gaseous MoCl3(NCMe)2⁻, quintet, in loosely held pieces, anion of: bis(acetonitrile)trichloromolybdenum by B2GP-PLYP-D3(BJ)//ωB97X-D3(BJ) (remark: a ground state's spin is unsure) => relative electronic energy of the triplet (quintet = 0) -0.04 eV